Calculated properties

Within HSE06+D3(BJ), interstitial O near the interface of amorphous HfO2 on monolayer WS2 (0.1 Å into the monolayer WS2 from interface 1, bonded to 1 S at charge 0, bonded to 1 H + 1 Hf at charge -2, Fermi level at the VBM of monolayer WS2, against O2 molecules) (remark: one site in one model; not checked against measurements) is found to have a formation energy (charge 0) of -0.70 eV and a formation energy (charge -1) of 1.26 eV. Zn on Sn's site in rutile SnO2 (P42/mnm) (net spin 2 μB at charge 0 and 1 μB at charge -1) was studied in DD-r2SCAN (remark: the same atoms are lower as another defect; such values missed their lab check), where its relaxation energy (charge 0, from the geometry of charge -1) equals 1.23 eV, its Huang Rhys factor (charge 0, from the geometry of charge -1) equals 40, its effective phonon energy (charge 0, along the 0/-1 configuration coordinate) equals 26 meV, its relaxation energy (charge -1, from the geometry of charge 0) equals 1.38 eV, its Huang Rhys factor (charge -1, from the geometry of charge 0) equals 40 and its effective phonon energy (charge -1, along the 0/-1 configuration coordinate) equals 30 meV. The etch step (*Ge)2(*GeH)Ge• + PF5(g) → (*Ge)2(*GeH)GeF + PF4(g) (the dangling bond taking F from PF5) on H-terminated Ge(100)-(2×1) (one H per dimer atom) (simulation cell of 1.28 nm²) was studied in r2SCAN+rVV10 (remark: a state is metallic, and so sensitive to the k-mesh; other bonds change too; so low a frequency is only rough), where its lower bound on the transition state's imaginary frequency equals 119 cm-1. Within HSE06 ΔSCF on r2SCAN geometries, the metal atom (of those within 4 Å) whose 1s level changes most at interstitial H (charge +1) in amorphous In-Zn mixed oxide with a molar In-to-Zn ratio of 1:1 (remark: not checked against measurements; a learned potential made the glass; without the cell's charged background, about 0.2 eV higher per unit of positive charge; some sites include a lasting rearrangement of the glass) is found to have a core-level In 3d binding-energy shift (relative to its element's mean in the defect-free film, mean over 14 sites where that is In) of 0.23 eV, a core-level In 3d binding-energy shift (relative to its element's mean in the defect-free film, lowest of 14 sites where that is In) of -0.01 eV, a core-level In 3d binding-energy shift (relative to its element's mean in the defect-free film, highest of 14 sites where that is In) of 0.50 eV, a core-level In 3d binding-energy shift (relative to its element's mean in the defect-free film, mean over the 5 sites where it's bonded to 5 O) of 0.19 eV and a core-level In 3d binding-energy shift (relative to its element's mean in the defect-free film, mean over the 8 sites where it's bonded to 6 O) of 0.22 eV. Within optB88-vdW on rev-vdW-DF2 geometries, an ordered monolayer of the phosphonic acid C6H7O3P (R-PO(OH)2 → RPO3H* + ½ H2, R = phenyl) on bare Ni(111) (4.81 molecules per nm², 2 per cell) (remark: this kind of calculation missed its lab check; such changes were mostly too negative; noisy by about 0.05 eV) is found to have a change in work function on coating of -1.54 eV. An Ir_C center in C (Fd-3m, No. 227) (net magnetization 1 μB (q = 0), 0 μB (q = -1)) was studied in r²SCAN (remark: such barriers missed their lab check, and real ones can be far lower), where its Marcus capture barrier (electron capture at charge 0) equals 0.09 eV. An O atom (neighbours Ga at 2.00 Å (which has 5 O), In at 2.11 Å (4 O), Zn at 2.14 Å (4 O), In at 2.26 Å (5 O); 2.76 Å from the defect) at an O vacancy (charge +2; the missing O was bonded to 2 In, 1 Ga and 1 Zn; nearest metals Ga at 2.0 Å, Zn at 2.0 Å, In at 2.2 Å, In at 2.7 Å and In at 2.8 Å) in low-density amorphous structure of InGaZnO4 at 5.53 grams per cubic centimetre was studied in LAK with a full core hole on r2SCAN geometries (remark: such values missed their lab check; a learned potential made the glass), where its shift of the onset of the O K-edge absorption (relative to the same atom without the defect) equals 0.26 eV and its shift of the centroid of the O K-edge absorption (relative to the same atom without the defect) equals -0.20 eV. A nearest-neighbor Si_Al–Ca_Al pair in w-AlN (ground-state structure at each charge state q) was studied in DD-r2SCAN (remark: not checked against measurements), where its lowest principal value of the elastic dipole (positive if it expands the crystal) (charge +1, Fermi level at the valence band top) equals 7.8 eV, its middle principal value of the elastic dipole (positive if it expands the crystal) (charge +1, Fermi level at the valence band top) equals 11.6 eV and its highest principal value of the elastic dipole (positive if it expands the crystal) (charge +1, Fermi level at the valence band top) equals 14.8 eV. the aqueous etch step in which the Si-O bond of the Ga-silicate cluster SiF3-OGa(OH)2(H2O) is acid-hydrolyzed with H3O⁺ (plus 3 explicit H2O, etchant conc. 1 M, proceeding associatively) was studied in ωB97M-V/SMD//B3LYP-D4 (remark: this method missed its lab check; includes the metal's uptake of water; the metal may hold too few waters; forms with a further bridge, which can be much lower, were left out), where its Gibbs energy of the fourth transition state relative to the separated reactants (Si-O breaks and H transfer, 25 °C) equals 17.2 kJ/mol and its Gibbs energy of the product complex relative to the separated reactants (25 °C) equals -15.1 kJ/mol. Within r2SCAN ΔSCF on r2SCAN+rVV10 geometries, a C atom (in CH3O; bonded to 3 H and O) of reacted MeOH (split into CH3O (on Hf) and H (on O)) on pristine am-HfO2 surface (surface coverage 0.84 nm⁻²) (remark: not checked against measurements; one small patch, and a learned potential made the glass; other products may be lower) is found to have a core-level C 1s binding-energy shift (relative to C bonded to 3 H and O in gaseous MeOH) of -1.44 eV, an initial-state part of the C 1s shift (relative to C bonded to 3 H and O in gaseous MeOH) of 0.14 eV and a final-state (screening) part of the C 1s shift (relative to C bonded to 3 H and O in gaseous MeOH) of -1.58 eV. Within ωB97X-V, the transition state for gas-phase addition of Si2H6 to WOF4 to form W(SiH3O)(SiH3)F4 (on the singlet potential energy surface) is found to have a Si-Si distance (breaking bond) of 2.62 Å, a Si-Si Mayer bond order (breaking bond) of 0.61, a W-Si distance (forming bond) of 2.90 Å, a W-Si Mayer bond order (forming bond) of 0.42, a Si-O distance (forming bond) of 2.08 Å and a Si-O Mayer bond order (forming bond) of 0.41. the reaction Ni(CH2CHCH2)(Cp)* → Ni(cyclo[CCHCHCHCH])(CH2CHCH2)* + H* on Ni-terminated δ-Ni2Si(100) (axes b < a < c) precovered with 7.6 H per nm² (in-plane cell area 1.05 nm²) was studied in harmonic transition-state theory on optB88-vdW//rev-vdW-DF2 (remark: the same calculation in rev-vdW-DF2 missed its lab check on clean surfaces' barriers; the layer rearranges into a higher form than its reference, and a lower one may exist; an adsorbate's ring lies on the surface, and has nearly left its metal; DFT didn't follow the whole path; may be too fast, as any rise to the separated fragments isn't counted), where its log10 of the forward rate constant in s⁻¹ (200 °C) equals 0.8, its log10 of the forward rate constant in s⁻¹ (300 °C) equals 3.0 and its log10 of the forward rate constant in s⁻¹ (400 °C) equals 4.6. Within RPBE, NiGe (Pnma) (MnP-type structure, axes b < a < c, in tension along [001], other stresses relaxed) (remark: not checked against measurements) is found to have an engineering tensile strain at the peak stress of 10 %. F on O's site next to Ge on Zr's site in monoclinic ZrO2 (P21/c) (charge 0, spin 1/2, on the O site with 3 Zr at a mean 2.09 Å, about C1 symmetry, nucleus: F with 2 Zr at 2.10 to 2.22 Å, part of the defect, 2.48 Å from the atom with the most spin) was studied in HSE (remark: this charge is never the stable one), where its net spin on the atom (in its Voronoi cell) equals 0.041 electrons, its net s spin on the atom (in its PAW sphere) equals 0.003 electrons and its net p spin on the atom (in its PAW sphere) equals 0.017 electrons. the Si–H bond-breaking reaction of the model silicon cluster Si(SiH3)2F-H with NH2O⁻ in water (3 added explicit waters, c(etchant) = 1 mol/L, associative path instead of the lowest path located) was studied in PBE0-D3(BJ)/SMD//B3LYP-D4 (remark: this method missed its lab check; rough, as a constrained structure stands in for a saddle), where its Gibbs energy barrier at 25 °C (largest rise from the reactants or any minimum reached first) equals 73.8 kJ/mol. Within rev-vdW-DF2, CO adsorbed on Ru/Si-terminated CsCl-type RuSi(110) precovered with 6.2 CO per nm² (in-plane cell area 0.97 nm²) is found to have a net Bader charge on the adsorbate of -0.19 e, a work function change on adsorption of 0.03 eV and a highest harmonic wavenumber of the adsorbate of 1984 cm-1. Within r2SCAN+rVV10, EtSH adsorbed on α-cristobalite SiO2(101) with 4.9 Cl per nm² (adsorbed as the whole molecule, 0.61 per square nanometre) is found to have a shortest nonbonded distance from adsorbate S to surface Cl of 3.64 Å. The reaction In-O + H2S → In-SH + H-O of one molecule with one In-O bond in amorphous In2O3 (at one 2.36 Å bond picked for a low transition state, with the attacked In bonded to 6 O, and the leaving O to 4 In at angles of 93°, 93° and 134° to the bond) was studied in r2SCAN on r2SCAN+rVV10 geometries (remark: the same calculation in r2SCAN+rVV10 missed its lab check on reaction energies; a learned potential made the glass; other bonds change too; the search is unsure in glasses with a metal; the molecule falls apart with no barrier), where its reaction energy (from the free gas and the empty glass, negative if favourable) equals 1.88 eV. Within CCSD(T)//ωB97X-D3(BJ), the gas-phase DEA pathway from Co(SiH3)(CO)3 to the fragment anion SiH3⁻ and its neutral counterpart Co(CO)3 (remark: not checked against measurements; some of this molecule's thresholds have a large triples correction; spin-contaminated) is found to have a thermochemical threshold energy at 0 K of 1.32 eV. The reaction Si-OH + H2S → Si-SH + H2O of one molecule with one Si-OH bond in a-SiO2 (1 OH per 6 Si, Si36O75H6 supercell) (at one 1.61 Å bond picked as typical, with the attacked Si bonded to 4 O, and the leaving O to 1 H and 1 Si at an angle of 117° to the bond, in the product) was studied in r2SCAN+rVV10 (remark: the glass is a bond-switching model), where its distance from the attacked Si to the molecule's S equals 2.11 Å. Within BEEF-vdW on rescaled rev-vdW-DF2 geometries, substitutional H at a lattice site 0.7 Å below the stepped Rh(211) surface (H at the side of the vacancy, vacancy formation included) (remark: the same calculation in rev-vdW-DF2 missed its lab check on pure metals) is found to have a substitution energy (H taken from gaseous ½ H2, Rh returned to solid Rh) of 0.79 eV and a segregation energy (from the like site 4.5 Å deep, negative if this site is favored) of -1.09 eV. Within optB88-vdW//rev-vdW-DF2, the reaction Hf(CH3O)(CH3)* → Hf(CH3)* + CH3O* on Si-terminated HfSi(210) (axes b < c < a) (remark: the same calculation in rev-vdW-DF2 missed its lab check) is found to have an activation barrier from the adsorbed reactant of 1.51 eV. Within PBEsol on HSE06 geometries, a nearest-neighbor N_i–Si_Ga pair in wurtzite GaN (P6_3mc, No. 186) (charge +1, spin 1/2, about Cs symmetry, nucleus: Ga with 4 N at 1.91 to 1.94 Å, 2.6 Å from the atom with the most spin) (remark: the isotropic part lacks core polarization) is found to have an isotropic ⁶⁹Ga hyperfine coupling a of 116 MHz and an axial ⁶⁹Ga hyperfine coupling b (A∥ = a + 2b) of 18.5 MHz. Within TASK on r2SCAN geometries, In2O3 (Ia-3) with Mo on 1.56% of the In sites (4.8×10²⁰ cm⁻³) (periodic array of neutral dopants, site beside 6 O, at the undoped r2SCAN lattice, site symmetry -3, no spin-orbit coupling) (remark: not checked against measurements; another form is close in energy, and other methods may prefer it; dopant states pin the Fermi level, so the carrier count is an estimate) is found to have a Fermi level above the conduction band edge (undoped host with as many electrons in rigid bands) of 0.175 eV and a density of states at the Fermi level (undoped host with as many electrons in rigid bands) of 3.8e+20 per eV per cm³. Within HSE, Si on Hf's site near the interface of monoclinic HfO2(001) on amorphous SiO2 (site bonded to 7 O atoms, 5.8 Å on the monoclinic HfO2 side of interface 1) (remark: one site in one model; a metastable level; includes a wider rearrangement of the stack; involves a charge at which the stack's own anions bond to each other; its depth differs with its charge; this method missed its lab check; includes rebonding) is found to have a vertical level above valence band of monoclinic HfO2 (charge +2 to +1) of 5.47 eV, a relaxation energy after the vertical transition (charge +2 to +1) of 4.01 eV and a mass-weighted displacement ΔQ between the charge states (+2/+1) of 14.1 amu^½ Å. Within LAK on r2SCAN geometries, a Zn atom (bonded to 4 O at 1.95 to 2.02 Å) (the lower in coupling of 2 such) in amorphous In-Zn oxide (In:Zn = 1:2) (defect-free, quenched sample 7) (remark: such values missed their lab check; a learned potential made the glass) is found to have a quadrupole coupling C_Q of ⁶⁷Zn of -12.1 MHz. Within r2SCAN+rVV10//rev-vdW-DF2, C2H5 adsorbed on the Ir(111) surface precovered with 2.9 × 10^14 PF3/cm² (in-plane cell area 1.03 nm²) (remark: the same calculation in rev-vdW-DF2 missed its lab check on clean surfaces) is found to have a formation energy (against CH4(g) and H2(g)) of 0.78 eV and a change in adsorption energy from the clean surface (positive if weaker) of 0.00 eV. Within harmonic transition-state theory on optB88-vdW//rev-vdW-DF2, the reaction SiH3SiH* → SiH3* + SiH* on Si-terminated ZrSi2(021) (axes c < a < b) (remark: the same calculation in rev-vdW-DF2 missed its lab check on barriers; the barrier may be far too high, as the path may not begin at the reactant's lowest pose; the path may not begin at the reactant's pose) is found to have a log10 of the backward rate constant in s⁻¹ (300 °C, per site at unit coverages) of 1.9. A surface Si atom (bonded to 4 Ti and Si, and to Ti of the adsorbate; level with the adsorbate-free surface's top heavy atom; one of 2 alike) beside intact adsorbed Ti(OiPr)4 on pristine (001) facet of C54-type TiSi2 (surface coverage 0.64 nm⁻²) was studied in r2SCAN on r2SCAN+rVV10 geometries (remark: the thin slab distorts; the surface is metastable, as it has a lower form), where its Bader charge of Si (ground state) equals -0.70 e and its Bader charge of Si (with the core hole, counting its charge) equals -1.13 e. Within ωB97X-D3(BJ), the transition state of the gas-phase abstraction Ru(MeCp)2 + O → Ru(cyclo[C(CH2)CHCHCHCH])(MeCp) + OH (triplet channel) is found to have a magnitude of the imaginary frequency of 1252 cm-1, a total Hirshfeld charge on the first reactant's atoms of 0.12 e and a net spin population on the first reactant's atoms of 0.53. A La_Si center in CoSi2 (Fm-3m, No. 225) was studied in PBEsol on r2SCAN geometries (remark: not checked against measurements), where its solution energy (against bulk La and bulk Si) equals 3.23 eV. Within GGA-PBEsol, diffusion of the pair of substitutional P and a vacancy on Si sites along the (114)[1-10] symmetric tilt grain boundary in C11b MoSi2 (remark: not checked against measurements) is found to have a segregation energy from the same defect in bulk MoSi2 (negative if bound) of -2.09 eV.